Simulation summary

GaSbSe in Pbam by the study of doping limits (r2SCAN+rVV10, against HSE06's band edges) => E_pin(p-type) − E_VBM 0.02 eV, depth of the n-type pinning level below the bottom of the conduction band 0.33 eV
In2CdGeN4 in Pmn2_1 by the study of doping limits (r2SCAN, against HSE06's band edges) => E_pin(p-type) − E_VBM 2.21 eV, depth of the n-type pinning level below the bottom of the conduction band -1.68 eV